Be2Nb3 [P4/mbm], Mo substituting for Nb (12-fold site), 1 in 18 | r2SCAN | lattice constant a 6.487 Å | lattice constant c 3.359 Å | mean distance from the doped site to its 12 nearest neighbours 2.788 Å | change in volume per atom -0.736 %